[r2SCAN] Fe6SiP2 (11-21) (P-6): E_surf = 1.3 J/m²
[r2SCAN] V5Fe10Ga4Si (110) (I4/m): E_surf = 2.4 J/m²